Simulation summary

crystal & system & theory & remark & result \\
\hline
unsupported (210) nanosheet comprising 8 cationic layers of antipolar Pbca-Hf0.5Zr0.5O2 & indexed on a 10.0 × 5.2 × 5.1 Å cell, Hf and Zr in alternate planes, with 3 H2O taken up on each face per 73 Å² cell & one-shot HSE06 on r²SCAN+rVV10 orbitals and geometries & this method missed its lab check; sensitive to the arrangement of H; the k-mesh can miss a band edge & ionisation energy (from the bulk band edge, face with the higher vacuum level) 7.46 eV; ionisation energy (from the bulk band edge, face with the lower vacuum level) 7.39 eV \\
a free-standing (100) film of 6 cation layers cut from non-polar orthorhombic (Pbcn) HfO2 & indexed on a 4.9 × 5.7 × 5.2 Å cell, at -3% biaxial strain, bare & HSE06 on r²SCAN+rVV10 geometries & not checked against measurements; it may have no barrier to the lower form; only metastable; the k-mesh can miss a band edge & ionisation energy (face with the higher vacuum level) 7.89 eV; ionisation energy (face with the lower vacuum level) 7.64 eV; electron affinity (face with the higher vacuum level) 3.00 eV; electron affinity (face with the lower vacuum level) 2.75 eV \\